Simulation summary

| Crystal | Space group | Method | Calculated VBM–CBM gap [eV] |
|---|---|---|---|
| Ga₂BeSbAsTe | P3m1, #156 | r²SCAN+rVV10 | 0.00 |